First-principles data

Q: What does ωB97M-V/C-PCM//B3LYP-D4 give for aqueous-phase Si–N bond cleavage by H2O in the silicon nitride model cluster SiF3-NHSi(OH)3 (associative mechanism, in pure water, 3 extra water molecules treated explicitly) (remark: this method missed its lab check)?
A: The free energy of the pre-reaction complex with respect to the isolated reactants at 25 °C is 8.7 kJ mol⁻¹, the Gibbs free energy of the first transition state (Si-O bond formation) relative to the separated reactants at 25 °C is 21.6 kJ mol⁻¹, the Gibbs energy change from the separated reactants to the first intermediate (adduct) at 25 °C is 7.9 kJ mol⁻¹, the relative Gibbs energy of the adduct INT2 (25 °C, separated reactants as zero) is 20.8 kJ mol⁻¹, the Gibbs energy ΔG of transition state 3 (hydrogen transfer step) with respect to infinitely separated reactants at 25 °C is 25.9 kJ mol⁻¹ and the ΔG(INT3, adduct) vs. separated reactants at 25 °C is -12.5 kJ mol⁻¹.

Q: What does ωB97M-V/SMD//B3LYP-D4 give for the aqueous cleavage of the Si-O bond of Si(OSiH3)2(O⁻)-OSiH3 (a cluster model of SiO2 in an alkali) by HF2⁻ (associative pathway, 3 additional explicit waters, etchant concentration 1 mol/L) (remark: this method missed its lab check; continuum solvation is poor at so high a charge)?
A: The free energy of the pre-reaction complex with respect to the isolated reactants at 25 °C is -0.4 kJ mol⁻¹, the Gibbs free energy of the first transition state (Si-F bond formation) relative to the separated reactants at 25 °C is 11.8 kJ mol⁻¹, the ΔG of the adduct intermediate with respect to the separate reactants at 25 °C is -8.2 kJ mol⁻¹, the ΔG of TS2 vs. separated reactants (Si–O cleavage, 25 °C) is 42.8 kJ mol⁻¹ and the G(product complex) − G(separated reactants) at 25 °C is 8.7 kJ mol⁻¹.